DFT results

Within dielectric-dependent range-separated hybrid r2SCAN, S monovacancy in a freestanding 1T-phase ZrS₂ monolayer is found to have a most stable charge with Fermi level in mid gap of 2 e, a highest stable charge of 2 e and a lowest stable charge of 0.00 e.
Within r2SCAN+rVV10, Te_S in free-standing monolayer 2H-WS₂ is found to have a most stable charge with Fermi level in mid gap of 0.00 e.